First-principles data

Mg3SeTe2 (space group P3m1, #156) / HSE06@PBE / calculated E_g^dir 2.576 eV
YGaAl2N4 (space group P-42m, #111), -0.5% [001] uniaxial strain / HSE06@PBE / calculated E_g^dir 3.803 eV